Simulation summary

When scandium chromite [R3c] is calculated with r²SCAN, the net magnetization is 0.00 Bohr magnetons per atom. We ran HSE06+D3 on germanium diselenide [P-3m1] and found that its net magnetization is 0.00 Bohr magnetons per atom. We ran r²SCAN on scheelite-type yttrium orthovanadate and found that its net magnetization is 0.00 Bohr magnetons per atom. When ScCd3 [P6_3/mmc] is calculated with r²SCAN, the net magnetization is 0.00 Bohr magnetons per atom. When ThTiO4 [I41/amd] is calculated with r²SCAN, the net magnetization is 0.00 Bohr magnetons per atom. When LaGaTe2 [P2_1/m] is calculated with r2SCANh, the net magnetization is 0.00 Bohr magnetons per atom. When LiMn16O32 [Pm] is calculated with r2SCAN+U (remark: the magnetic order is undecided), the net magnetization is 0.02 Bohr magnetons per atom. We ran r²SCAN on NbPSe [Immm] and found that its net magnetization is 0.00 Bohr magnetons per atom. When PbLa3O6 [R-3] is calculated with HSE06, the net magnetization is 0.00 Bohr magnetons per atom. When CsAsCl4 [P2_1/c] is calculated with r²SCAN, the net magnetization is 0.00 Bohr magnetons per atom. We ran r²SCAN on ThIr3B2 [P6/mmm] (remark: the magnetic order is undecided) and found that its net magnetization is 0.00 Bohr magnetons per atom. When antiperovskite Sr3GeO [Pnma] is calculated with r2SCAN+rVV10, the net magnetization is 0.00 Bohr magnetons per atom.